compound  system  functional  remark  result
amorphous Si$_3$N$_4$, surface groups: 4.3 NH$_2$/nm² + 4.3 NH/nm²  reaction BuCCH → C6H10* (in which the surface's Si-N bond parts; BuCCH = 1-hexyne), 1.16 nm² surface unit cell, gas-phase pressure of 10 Pa  transition-state theory on ωB97M-V//r²SCAN+rVV10  r2SCAN+rVV10 missed its lab check on sticking probabilities; its edge-sharing tetrahedra may be unusually reactive; one patch of a glass that a learned potential made; the slab has a lower form; with estimated vibrations  log10(net TOF / s⁻¹) at 150 °C, without competing reactions -21.0; log10(net TOF / s⁻¹) at 250 °C, without competing reactions -17.1; log10(net TOF / s⁻¹) at 350 °C, without competing reactions -14.5; log10(net TOF / s⁻¹) at 450 °C, without competing reactions -12.6
pristine Ru(0001)  reaction Hf(NMe2)4 → C8H23HfN4* + H* (by C-H scission; Hf(NMe2)4 = tetrakis(dimethylamido)hafnium) at a full inhibitor layer of thiophene (bound by thiophene → C4H4S*; 2.5 per nm²), 1.57 nm² surface unit cell, gas-phase pressure of 10 Pa  transition-state theory on optB88-vdW//r²SCAN+rVV10  not checked against measurements; assumes that the H is carried off; with estimated vibrations  log10(net TOF / s⁻¹) at 150 °C, without competing reactions 0.9; log10(net TOF / s⁻¹) at 250 °C, without competing reactions -0.6; log10(net TOF / s⁻¹) at 350 °C, without competing reactions -1.5
a-SiO$_2$ with an OH site density of 4.1 sites/nm²  reaction O-H* + Mo(MeCp)(CO)2(NO) → O-Mo(CO)2(NO)* + MeCpH (Mo(MeCp)(CO)2(NO) = dicarbonyl(methylcyclopentadienyl)(nitrosyl)molybdenum), 1.45 nm² surface unit cell, gas-phase pressure of 10 Pa  transition-state theory on r²SCAN+rVV10  this method missed its lab check on sticking probabilities; one patch of a glass that a learned potential made; the slab has a lower form  log10(net TOF / s⁻¹) at 150 °C, without competing reactions -9.2; log10(net TOF / s⁻¹) at 250 °C, without competing reactions -7.7; log10(net TOF / s⁻¹) at 350 °C, without competing reactions -6.6; log10(net TOF / s⁻¹) at 450 °C, without competing reactions -5.8
bare W(110)  reaction MoO2(acac)2 → C10H13MoO6* + H* (by C-H scission; MoO2(acac)2 = bis(acetylacetonato)dioxomolybdenum), 1.48 nm² cell, gas at 10 Pa  transition-state theory on optB88-vdW//r²SCAN+rVV10  r2SCAN+rVV10 missed its lab check on sticking probabilities; other bonds change too; the adsorbed molecule has a nearly broken bond  log10(net TOF / s⁻¹) at 150 °C, without competing reactions 4.2; log10(net TOF / s⁻¹) at 250 °C, without competing reactions 4.1; log10(net TOF / s⁻¹) at 350 °C, without competing reactions 4.1; log10(net TOF / s⁻¹) at 450 °C, without competing reactions 4.0
bare Cu(111)  reaction imidazole → C3H3N2* + H* (by C-H scission), 0.88 nm² cell, gas at 10 Pa  transition-state theory on r²SCAN+rVV10  this method missed its lab check on sticking probabilities; assumes that the H is carried off  log10(net TOF / s⁻¹) at 150 °C, without competing reactions 0.6; log10(net TOF / s⁻¹) at 250 °C, without competing reactions 0.5; log10(net TOF / s⁻¹) at 350 °C, without competing reactions 0.5; log10(net TOF / s⁻¹) at 450 °C, without competing reactions 0.5
a-Al$_2$O$_3$ with an OH site density of 7.2 sites/nm²  reaction O-H* + Ru(tmm)(CO)3 → O-Ru(CO)3(tmm·H)* (Ru(tmm)(CO)3 = tricarbonyl(trimethylenemethane)ruthenium) at a full inhibitor layer of (dimethylamino)trimethylsilane (bound by SiMe3(NMe2) + H* → SiC3H9* + C2H7N; 2.7 per nm²), less one molecule per cell,, 1.11 nm² surface unit cell, gas-phase pressure of 10 Pa  transition-state theory on rev-vdW-DF2//r²SCAN+rVV10  not checked against measurements; one patch of a glass that a learned potential made; the product can fall back, so it assumes a further step that takes 1 s; the slab has a lower form; with estimated vibrations  log10(net TOF / s⁻¹) at 150 °C, without competing reactions -11.8; log10(net TOF / s⁻¹) at 250 °C, without competing reactions -12.2; log10(net TOF / s⁻¹) at 350 °C, without competing reactions -12.5
bare TiN(100)  reaction [C2H6N]* + Ru(dmbd)(CO)3 → [C2H6N]Ru(dmbd)(CO)2* + CO (Ru(dmbd)(CO)3 = tricarbonyl(2,3-dimethylbutadiene)ruthenium) at a full inhibitor layer of bis(dimethylamino)dimethylsilane (bound by SiMe2(NMe2)2 → SiC4H12N* + C2H6N*; 1.1 per nm²), less one molecule per cell,, 1.78 nm² cell, gas at 10 Pa  transition-state theory on optB88-vdW//r²SCAN+rVV10  not checked against measurements; a lower path may exist; from a constrained structure, not a true saddle; with estimated vibrations  log10(net TOF / s⁻¹) at 150 °C, without competing reactions -21.6; log10(net TOF / s⁻¹) at 250 °C, without competing reactions -16.7; log10(net TOF / s⁻¹) at 350 °C, without competing reactions -14.6
pristine Mo(110)  reaction [C5H7O2]* + Mo(NtBu)2(NMe2)2 → NMe2* + [C5H7O2]Mo(NtBu)2(NMe2)* (Mo(NtBu)2(NMe2)2 = bis(tert-butylimido)bis(dimethylamido)molybdenum) at a full inhibitor layer of acetylacetone (enol) (bound by Hacac → C5H7O2* + ½ H2; 3.3 per nm²), 1.54 nm² surface unit cell, gas-phase pressure of 10 Pa  transition-state theory on r²SCAN+rVV10  not checked against measurements; from a constrained structure, not a true saddle; the final products' energy is unknown; with estimated vibrations  log10(net TOF / s⁻¹) at 150 °C, without competing reactions -49.1; log10(net TOF / s⁻¹) at 250 °C, without competing reactions -40.9; log10(net TOF / s⁻¹) at 350 °C, without competing reactions -35.4